compound, symmetry, system, method, density of states N(E) averaged over approximately E_F ± 0.4 eV [states/eV per atom]
ScHfIrCu, "F-43m, no. 216", "Mo_Hf defect, substituted fraction x = 1/8", DFT-r2SCAN, 0.626